monoclinic LuTaO4 (lutetium tantalate) (P2/c) | PBE | Lu-site bond length averaged over the 8 nearest neighbours: 2.454 angstrom
monoclinic LuNbO4 (lutetium niobate) (P2/c) | PBEsol | Lu-site bond length averaged over the 8 nearest neighbours: 2.308 angstrom